First-principles data

Calculations on an N atom (bonded to 2 C and Hf, and to Si of the surface; one of 3 alike) of intact adsorbed Hf(NEtMe)4 on beta-Si3N4 (0001) (clean surface) (0.67 nm⁻² coverage) with r2SCAN on r2SCAN+rVV10 geometries (remark: the surface is metastable, as it has a lower form; partly dissociated, with a bond stretched by over 18%) yield a Q_Bader of N (ground state) of -1.48 e, a Bader charge of N with the core hole (hole charge included) of -1.31 e, a screening electrons gained by the adsorbate with the core hole (Bader count, which overstates charge transfer) of 0.23 and a spread of the N 1s initial-state shifts across like atoms (highest minus lowest) of 0.11 eV. With r²SCAN, we obtain for a Cu atom occupying a Ga lattice site (CuGa) in wurtzite GaN (in the q = -2 charge state) a Bader charge on a single N atom at 2.0 Å from the defect centre of -1.59 e, a N Bader charge averaged over 3 atoms located 2.1 Å from the center of the defect of -1.59 e, a Ga Bader charge averaged over 5 atoms located 3.1 Å from the center of the defect of 1.61 e and a Ga Bader charge averaged over 6 atoms located 3.2 Å from the center of the defect of 1.61 e.